We ran r2SCAN+rVV10 on a neutral niobium vacancy ($\mathrm{V_{Nb}}$) in trigonal NbMoC$_{2}$ (P$\bar{3}$m1) (36-atom supercell, referenced to the pure elements) (remark: doubtful: it includes the strain energy of another functional's geometry) and found that its formation energy E$_{f}$ is 4.54 eV.
We ran r2SCAN+rVV10 on 2H-PbI2 (P-3m1) and found that its computed electronic band gap is 2.58 eV. Measurements on PbI2 (P-3m1) find a band gap of 2.6 eV (300 K).